Q: What does rev-vdW-DF2 give for Ru–I bond scission of RuI* to Ru* + I* over Ru(0001) (remark: an earlier saddle may be higher)?
A: The d(Ru–I) at the transition state for the bond being cleaved is 3.01 Å, the absolute value of the transition-state imaginary frequency, frozen slab is 34 cm-1, the transition-state net Bader charge of the adsorbate is -0.20 e and the ΔZPE‡ (forward) is 0.00 eV.